DFT results

- Zr₂WHfSi₄ [Pm]: PBEsol mean bond length between the Zr site and its 7 nearest neighbours 2.706 Å